Computed values

- wurtzite gallium nitride, nitrogen-nitrogen pair (N_i–N_i), charge +1, spin 1/2, about C1 symmetry, nucleus: Ga with 4 N at 1.91 to 1.95 Å, 2.73 Å from the atom with the most spin: HSE06 ⁶⁹Ga quadrupole coupling constant 14.4 MHz, asymmetry parameter of the electric-field-gradient (EFG) tensor 0.64, Voronoi spin population of the atom 0.013 electrons, s-projected spin magnetization within the atom's PAW sphere 0.004 electrons, site-projected net spin of p character (PAW sphere) 0.009 electrons, d-orbital spin population in the atom's PAW sphere 0.001 electrons